Computed values

crystal; case; theory; remark; relaxed Ar depth below the highest host atom (negative above), for the Ar that stays [Å]; distance from the Ar that stays to the nearest Si atom (after relaxing) [Å]; number of original slab bonds still broken between the remaining atoms after relaxation; newly formed bond count in the slab among the atoms that remain, after relaxation
Si(111) bearing one H on each top Si atom, 5.2 per nm² of these then exchanged for F; one impact of a neutral 50 eV Ar atom, normal incidence, b(F) = 1.28 Å and b(Si) = 1.25 Å, with F 1.6 Å above and Si 0.1 Å below the top, T_s = 0 K; r2SCAN molecular dynamics; "not checked against measurements; a longer run might end differently; one trajectory, not a mean"; 3.0; 2.95; 9; 11